First-principles data

1. Se4 Ti5(110) surface (I4/m): PET-MAD, on structures that it relaxed and DFT didn't (remark: on (110), next to Ti) barrier to splitting gaseous H2 by a learned potential, which relaxed the structures 1.345 eV, barrier to splitting adsorbed H2 by a learned potential, which relaxed the structures 1.46 eV, transition-state energy for splitting H2 by a learned potential, which relaxed the structures 1.34 eV, energy of H2's fragments side by side by a learned potential, which relaxed the structures 0.64 eV
2. Sr2FeTaO6 (P21/c), (11-1) surface: PET-MAD, on structures that it relaxed and DFT didn't (remark: on (11−1), next to Fe and O) barrier to splitting gaseous H2 by a learned potential, which relaxed the structures 0.20 eV, barrier to splitting adsorbed H2 by a learned potential, which relaxed the structures 0.38 eV, transition-state energy for splitting H2 by a learned potential, which relaxed the structures 0.20 eV, energy of H2's fragments side by side by a learned potential, which relaxed the structures 0.12 eV
3. B3 Co1 Mn1(131) surface (Cmcm): PET-MAD, on structures that it relaxed and DFT didn't (remark: on (131), with the saddle 0.12 eV below the gas) barrier to splitting gaseous H2 by a learned potential, which relaxed the structures 0.00 eV
4. Cu1 Mg1 Zr2(001) surface (P4mm): PET-MAD, on structures that it relaxed and DFT didn't (remark: on the Cu side of (001), next to Cu) barrier to splitting gaseous H2 by a learned potential, which relaxed the structures 0.25 eV, barrier to splitting adsorbed H2 by a learned potential, which relaxed the structures 0.31 eV, transition-state energy for splitting H2 by a learned potential, which relaxed the structures 0.25 eV
5. NbNiP (Pnma), (210) surface: PET-MAD, on structures that it relaxed and DFT didn't (remark: on (210), with the saddle 0.01 eV below the gas) barrier to splitting gaseous H2 by a learned potential, which relaxed the structures 0.00 eV
6. ThGe3 (Pm-3m), (111) surface: PET-MAD, on structures that it relaxed and DFT didn't (remark: on (111), next to Ge and Th) barrier to splitting gaseous H2 by a learned potential, which relaxed the structures 0.44 eV, barrier to splitting adsorbed H2 by a learned potential, which relaxed the structures 0.79 eV, transition-state energy for splitting H2 by a learned potential, which relaxed the structures 0.44 eV, energy of H2's fragments side by side by a learned potential, which relaxed the structures 0.20 eV
7. Cu6 Mg1 O8(111) surface (Fm-3m): PET-MAD, on structures that it relaxed and DFT didn't (remark: on the second side of (111), next to Cu and O) barrier to splitting gaseous H2 by a learned potential, which relaxed the structures 0.42 eV, barrier to splitting adsorbed H2 by a learned potential, which relaxed the structures 0.60 eV, transition-state energy for splitting H2 by a learned potential, which relaxed the structures 0.42 eV, energy of H2's fragments side by side by a learned potential, which relaxed the structures -0.35 eV
8. MgCrN2 (R-3m), (10-14) surface: PET-MAD, on structures that it relaxed and DFT didn't (remark: on (10−14), next to Cr and N) barrier to splitting gaseous H2 by a learned potential, which relaxed the structures 0.95 eV, transition-state energy for splitting H2 by a learned potential, which relaxed the structures 0.95 eV, energy of H2's fragments side by side by a learned potential, which relaxed the structures 0.86 eV
9. ZrMoN (P4/nmm), (001) surface: PET-MAD, on structures that it relaxed and DFT didn't (remark: on (001), next to N and Zr) barrier to splitting gaseous H2 by a learned potential, which relaxed the structures 0.91 eV, transition-state energy for splitting H2 by a learned potential, which relaxed the structures 0.91 eV, energy of H2's fragments side by side by a learned potential, which relaxed the structures 0.85 eV
10. Fe12 P7 Zr2(10-10) surface (P-6): PET-MAD, on structures that it relaxed and DFT didn't (remark: on the Fe2P side of (10−10), with the saddle 1.02 eV below the gas) barrier to splitting gaseous H2 by a learned potential, which relaxed the structures 0.00 eV
11. Cu1 Pt2 Zr1(001) surface (Pmmn): PET-MAD, on structures that it relaxed and DFT didn't (remark: on (001), next to Pt) barrier to splitting gaseous H2 by a learned potential, which relaxed the structures 0.05 eV, barrier to splitting adsorbed H2 by a learned potential, which relaxed the structures 0.27 eV, transition-state energy for splitting H2 by a learned potential, which relaxed the structures 0.05 eV
12. V2GaN MAX phase(10-10) surface: PET-MAD, on structures that it relaxed and DFT didn't (remark: on (10−10), next to V) barrier to splitting gaseous H2 by a learned potential, which relaxed the structures 0.158 eV, barrier to splitting adsorbed H2 by a learned potential, which relaxed the structures 0.35 eV, transition-state energy for splitting H2 by a learned potential, which relaxed the structures 0.16 eV
13. Ni1 Sb9 Zr5(001) surface (P4/n): PET-MAD, on structures that it relaxed and DFT didn't (remark: on (001), next to Zr) barrier to splitting gaseous H2 by a learned potential, which relaxed the structures 0.69 eV, barrier to splitting adsorbed H2 by a learned potential, which relaxed the structures 0.89 eV, transition-state energy for splitting H2 by a learned potential, which relaxed the structures 0.69 eV
14. Ti3P-type Ta3Ge(110) surface: PET-MAD, on structures that it relaxed and DFT didn't (remark: on (110), with the saddle 0.34 eV below the gas) barrier to splitting gaseous H2 by a learned potential, which relaxed the structures 0.00 eV
15. wurtzite InP (P63mc), (10-10) surface: PET-MAD, on structures that it relaxed and DFT didn't (remark: on (10−10), next to In and P) barrier to splitting gaseous H2 by a learned potential, which relaxed the structures 0.77 eV, transition-state energy for splitting H2 by a learned potential, which relaxed the structures 0.77 eV, energy of H2's fragments side by side by a learned potential, which relaxed the structures -0.08 eV
16. Hf1 Se2(100) surface (Fd-3m): PET-MAD, on structures that it relaxed and DFT didn't (remark: on (100), nearest to Hf and Se) barrier to splitting gaseous H2 by a learned potential, which relaxed the structures 0.72 eV, barrier to splitting adsorbed H2 by a learned potential, which relaxed the structures 0.89 eV, transition-state energy for splitting H2 by a learned potential, which relaxed the structures 0.72 eV, energy of H2's fragments side by side by a learned potential, which relaxed the structures 0.70 eV